According to HSE06, Sr2TeI2 in R-3m has a calculated bandgap energy of 3.59 eV.
According to PBEsol, La3Zn in P4/mmm has a calculated bandgap energy of 0.00 eV.
According to r²SCAN, AgP2 (silver diphosphide) in P21/c ((100) in-plane biaxial strain of -1%) has a calculated bandgap energy of 0.73 eV.
At the HSE06 level, CsBiF4 in P4/mmm shows a calculated bandgap energy of 4.81 eV.